Simulation summary

crystal & symmetry & method & remark & result & expt. \\
\hline
MgZr$_2$Se$_4$ & P2/m & r2SCAN & - & field gradient Vzz (Mg) -0.87 ×10²¹ V/m²; field gradient's asymmetry (Mg) 0.28; quadrupole coupling size (Mg) 4.16 MHz; highest NQR line (Mg) 1.23 MHz & - \\
Ca$_2$Pd$_4$Ga$_5$ & Fmmm & r2SCAN & - & shear modulus 39.7 GPa; Young's modulus 104 GPa; Poisson ratio 0.31; density 6.96 g/cm³; hydrostatic bulk modulus 90.9 GPa; universal anisotropy index 0.21 & - \\
C20H14CdN16S2 & P-1 & r2SCAN+rVV10 & - & mean electron effective mass 3.70 m_e & - \\
GdVO$_3$ & Pc & r2SCAN & - & mean field temperature 302 K; Curie Weiss temperature -55 K; magnon bandwidth 106 meV; fastest magnon speed 2.0 km/s; slowest magnon speed 1.2 km/s & GdVO3 (Pnma): Curie-Weiss temperature -5 K (Gd sublattice, fitted below the V ordering temperature) \\
CuHgPuO$_5$ & C2/c & r2SCAN+U & - & energy above hull 84 meV/atom; density 8.08 g/cm³; formation energy with spin-orbit coupling -1.674 eV/atom & - \\
CaNiCrO(PO4)2 & Pnma & r2SCAN+U & - & mean Bader charge (Ca) 1.68 e; mean Bader charge (Ni) 1.42 e; mean Bader charge (Cr) 2.11 e; mean Bader charge (P) 3.89 e; mean Bader charge (O) -1.44 e & - \\
Cs$_2$NaMnF$_6$ & C2/m & r2SCAN+U & - & electron density of states mass 11 m_e; effective density of conduction states at 300 K 9.7e+20 per cm³; distance to the next conduction band of its spin 0.14 eV; distance to the conduction bottom of the other spin 2.09 eV; hole density of states mass 16 m_e; effective density of valence states at 300 K 1.6e+21 per cm³ & - \\
ScFe4B2 & Cmmm & r2SCAN & - & volume 10.8 Å³/atom & - \\
Co$_2$V$_2$O$_5$(SeO$_3$)$_2$ & P2$_1$/m & HSE06 & - & sizes of the largest moments within atomic spheres (Co) 2.63 μB & - \\
CaLaFeMoO$_6$ & Pc & r2SCAN+U & - & net magnetic moment 0.30 μB/atom & - \\
K$_4$ZnSi$_2$O$_7$ & P$\bar{1}$ & r2SCAN & - & distance to the next valence band 0.46 eV & - \\
La$_4$GeBiS$_2$ & P2/m & r2SCAN+rVV10 & - & quadrupole coupling size (Bi) 50.9 MHz; highest NQR line (Bi) 7.85 MHz & - \\
Ta$_2$Ni$_3$B$_2$ & Cmmm & r2SCAN & - & field gradient Vzz (Ta) -6.48 ×10²¹ V/m²; field gradient's asymmetry (Ta) 0.02; quadrupole coupling size (Ta) 497 MHz; highest NQR line (Ta) 106 MHz; field gradient Vzz (B) 0.12 ×10²¹ V/m²; field gradient's asymmetry (B) 0.62 & - \\
KCo5Se8 & C2/m & r2SCAN & - & mean Bader basin volume (K) 21.5 Å³; mean Bader basin volume (Co) 10.3 Å³; mean Bader basin volume (Se) 23.8 Å³ & - \\
InTiSe$_2$ & P$\bar{6}$m2 & r2SCAN & - & states at the Fermi level 0.51 per eV per atom & - \\
Hf3NiPd3As4 & Pm & r2SCAN & - & resistivity times mean free path along worst axis 408 ×10⁻¹⁶ Ω m² & - \\
Ba$_4$GeP & I4$_1$/amd & r2SCAN & - & nearest neighbours (Ba–P) 3.38 Å; nearest neighbours (Ba–Ge) 3.42 Å & - \\
RbK2Br3 & #71 & r2SCAN+rVV10 & - & calculated least direct gap 4.96 eV & - \\
Ca2Rh3GaGe4 & P-4m2 & r2SCAN & - & volume 18.2 Å³/atom & - \\
Rb$_2$MgNiF$_6$ & P4/mmm & r2SCAN+U shifted to the HSE06 gap & - & refractive index at long wavelengths 1.50; electronic permittivity 2.25; refractive index at 589 nm 1.51; birefringence at long wavelengths 0.008; birefringence at 589 nm 0.010; Abbe number 95 & - \\
K$_2$Zn$_3$F$_8$ & C2/m & r2SCAN shifted to the HSE06 gap & - & refractive index at long wavelengths 1.42; electronic permittivity 2.01; refractive index at 589 nm 1.42; birefringence at long wavelengths 0.011; birefringence at 589 nm 0.012; Abbe number 93 & - \\
CdZnS2 & P-4m2 & r2SCAN shifted to the HSE06 gap & - & refractive index at 589 nm (across c) 2.42; refractive index at 589 nm (along c) 2.44 & - \\
In$_3$Al$_{13}$S$_{21}$ & Cm & HSE06 & - & calculated least direct gap 3.78 eV; calculated band gap with spin-orbit coupling 3.73 eV & - \\
NbAl$_{10}$ & Fd$\bar{3}$m & r2SCAN & - & permittivity at 633 nm (ε1) -6.8; permittivity at 633 nm (ε2) 33 & - \\
Ba2Cu4InGe3 & P-4m2 & r2SCAN & - & colour CIELAB (L*) 75; colour CIELAB (a*) 4; colour CIELAB (b*) 15; colour CIELAB (C*) 15 & - \\
ZnGaPS & R3m & HSE06 & - & calculated band gap 2.78 eV & - \\
Sr$_4$CaAl$_9$ & R$\bar{3}$m & r2SCAN & - & electrons per atom (filled shells, Al 3p) 2.5; band centre from the Fermi level (filled shells, Al 3p) -2.38 eV & - \\
Sc$_8$As$_3$P$_3$S & R$\bar{3}$m & r2SCAN & - & volume 20.2 Å³/atom & - \\
Ca$_5$RhPd$_2$ & Pbam & r2SCAN & - & interband ε2 (3 eV) 7.0; interband ε2 (5 eV) 3.3 & - \\
Ba$_3$Sn$_2$VO$_9$ & C2/m & r2SCAN+U shifted to the HSE06 gap & - & refractive index at 589 nm (at 18° from b) 2.08; refractive index at 589 nm (at 38° from c) 2.08; refractive index at 589 nm (at 35° from a) 2.16 & - \\
Zr$_5$Mn$_4$Cu & P4/mmm & r2SCAN & - & nearest neighbours (Zr–Cu) 2.83 Å; nearest neighbours (Zr–Mn) 2.90 Å & - \\
Ag4Au3 & Immm & r2SCAN & metallic, and in good metals electrons carry most of the heat & bulk over shear modulus 4.22; longitudinal sound speed 3.42 km/s; transverse sound speed 1.45 km/s; mean sound speed 1.64 km/s; Debye temperature 188 K; minimum lattice thermal conductivity 0.52 W/(m K) & - \\